First-principles data

Formula & Symmetry & Method & Remark & E$_{mix}$ (ref. Ca$_4$Al$_6$O$_{13}$ and Sr$_4$Al$_6$O$_{13}$, both I-43m) [meV/atom] \\
\hline
Sr$_2$Ca$_2$Al$_6$O$_{13}$ (strontium calcium aluminum oxide) & Fmm2, #42 & PW91 & doubtful: it includes the strain energy of another functional's geometry & 3.701 \\